First-principles data

Calculations on IrFe (space group Pm-3m) with r2SCAN yield a d ln μ/d ln V of the magnetic moment μ of 0.46 and a bulk modulus −V(∂P/∂V) of 256 GPa.
Calculations on PtNiFe2 (space group P4/mmm) with r2SCAN yield a d ln μ/d ln V of the magnetic moment μ of 0.53 and a bulk modulus −V(∂P/∂V) of 201 GPa.
With r2SCAN, we obtain for Al2ZnRh4Fe (space group P4/mmm) a d ln μ/d ln V of the magnetic moment μ of 0.32 and a bulk modulus −V(∂P/∂V) of 212 GPa.
With r2SCAN, we obtain for AgPd2P2O8 (space group Fddd) a d ln μ/d ln V of the magnetic moment μ of -0.01 and a bulk modulus −V(∂P/∂V) of 87.8 GPa.
With r2SCAN, we obtain for Pt2FeW (space group P4/mmm) a d ln μ/d ln V of the magnetic moment μ of 0.37 and a bulk modulus −V(∂P/∂V) of 252 GPa.
With r2SCAN, we obtain for AuNiMg2N (space group P4/mmm) a d ln μ/d ln V of the magnetic moment μ of 0.86 and a bulk modulus −V(∂P/∂V) of 112 GPa.
Calculations on HfFe6Si6 (space group P6/mmm) with r2SCAN yield a d ln μ/d ln V of the magnetic moment μ of 1.17 and a bulk modulus −V(∂P/∂V) of 168 GPa.
Calculations on RhNbSb (space group F-43m) with r2SCAN yield a d ln μ/d ln V of the magnetic moment μ of 0.77 and a bulk modulus −V(∂P/∂V) of 163 GPa.
With r²SCAN+U, we obtain for NiAg2F6 (space group P42/mnm) a d ln μ/d ln V of the magnetic moment μ of 0.15 and a bulk modulus −V(∂P/∂V) of 98.0 GPa.
With r2SCAN, we obtain for MoSnO4 (space group Cmmm) a d ln μ/d ln V of the magnetic moment μ of 0.35 and a bulk modulus −V(∂P/∂V) of 219 GPa.
With r2SCAN, we obtain for Ni3Ti2Zr3 (space group P63/mcm) a d ln μ/d ln V of the magnetic moment μ of 2.71 and a bulk modulus −V(∂P/∂V) of 135 GPa.
With r2SCAN, we obtain for La2FeRuAs2O2 (space group P-4m2) a d ln μ/d ln V of the magnetic moment μ of 0.65 and a bulk modulus −V(∂P/∂V) of 93.2 GPa.
Calculations on FeMnHf (space group Imma) with r2SCAN yield a d ln μ/d ln V of the magnetic moment μ of 1.91 and a bulk modulus −V(∂P/∂V) of 126 GPa.
With r2SCAN, we obtain for Ga2Mn6ScGe4 (space group P-6m2) a d ln μ/d ln V of the magnetic moment μ of 1.30 and a bulk modulus −V(∂P/∂V) of 88.5 GPa.
With r2SCAN, we obtain for MnPd4Au (space group C2/m) a d ln μ/d ln V of the magnetic moment μ of 0.27 and a bulk modulus −V(∂P/∂V) of 164 GPa.
Calculations on Au2La8C (space group C2/m) with r2SCAN yield a d ln μ/d ln V of the magnetic moment μ of 1.52 and a bulk modulus −V(∂P/∂V) of 25.6 GPa.
Calculations on Fe4NbMg (space group F-43m) with r2SCAN yield a d ln μ/d ln V of the magnetic moment μ of 1.25 and a bulk modulus −V(∂P/∂V) of 142 GPa.
With r2SCAN, we obtain for FeMn2B2 (space group Cmmm) a d ln μ/d ln V of the magnetic moment μ of 1.14 and a bulk modulus −V(∂P/∂V) of 212 GPa.
With r2SCAN, we obtain for Cu3CoZr4 (space group Pmm2) a d ln μ/d ln V of the magnetic moment μ of 2.03 and a bulk modulus −V(∂P/∂V) of 126 GPa.
Calculations on Mn3Nb2Ti (space group P4/mmm) with r2SCAN yield a d ln μ/d ln V of the magnetic moment μ of 9.41 and a bulk modulus −V(∂P/∂V) of 204 GPa.
With r2SCAN, we obtain for InZn4La5 (space group P4/mmm) a d ln μ/d ln V of the magnetic moment μ of 2.18 and a bulk modulus −V(∂P/∂V) of 48.9 GPa.
With r2SCAN, we obtain for Mn2CrSe3S (space group Cm) a d ln μ/d ln V of the magnetic moment μ of 0.34 and a bulk modulus −V(∂P/∂V) of 57.1 GPa.
Calculations on Ga3CoCe8 (space group P63mc) with r2SCAN yield a d ln μ/d ln V of the magnetic moment μ of 2.03 and a bulk modulus −V(∂P/∂V) of 36.6 GPa.
With r2SCAN, we obtain for Ir2Ni (space group C2/m) a d ln μ/d ln V of the magnetic moment μ of 6.74 and a bulk modulus −V(∂P/∂V) of 304 GPa.
Calculations on Zn2Ti2Sc (space group C2/m) with r2SCAN yield a d ln μ/d ln V of the magnetic moment μ of 1.46 and a bulk modulus −V(∂P/∂V) of 98.5 GPa.
Calculations on Pd12NiMg3 (space group P4/mmm) with r2SCAN yield a d ln μ/d ln V of the magnetic moment μ of 2.14 and a bulk modulus −V(∂P/∂V) of 151 GPa.
Calculations on Mn2TiC (space group P4/nmm) with r2SCAN yield a d ln μ/d ln V of the magnetic moment μ of 1.07 and a bulk modulus −V(∂P/∂V) of 128 GPa.
With r2SCAN, we obtain for Mn3RhP2 (space group Pmc21) a d ln μ/d ln V of the magnetic moment μ of 1.19 and a bulk modulus −V(∂P/∂V) of 106 GPa.
With r2SCAN, we obtain for Ni9CrTi2 (space group P4/mmm) a d ln μ/d ln V of the magnetic moment μ of 1.79 and a bulk modulus −V(∂P/∂V) of 205 GPa.
Calculations on CuCo4Hf (space group F-43m) with r2SCAN yield a d ln μ/d ln V of the magnetic moment μ of 1.12 and a bulk modulus −V(∂P/∂V) of 177 GPa.
Calculations on RuCrO4 (space group I41md) with r²SCAN+U yield a d ln μ/d ln V of the magnetic moment μ of 0.67 and a bulk modulus −V(∂P/∂V) of 226 GPa.
With r²SCAN+U, we obtain for Sr2FePdO6 (space group R-3) a d ln μ/d ln V of the magnetic moment μ of 0.49 and a bulk modulus −V(∂P/∂V) of 156 GPa.